First-principles data

We ran RPBE on a single Ru atom adsorbed on a pseudomorphic Ir single layer on Ru(0001) (remark: not checked against measurements; functionals disagree on its spin; the added element's arrangement is assumed) and found that its Ed (hopping, easiest direction) is 0.289 eV.
When a single Ir adatom on W(211) is calculated with PBEsol (remark: the same calculation in r2SCAN+rVV10 missed its lab check on barriers; the search for paths was incomplete; a saddle lies slightly off the traced path), the Ed (hopping, easiest direction) is 0.682 eV, the hopping diffusion barrier along the second easiest direction is 1.621 eV and the exchange diffusion barrier with a surface atom is 1.785 eV.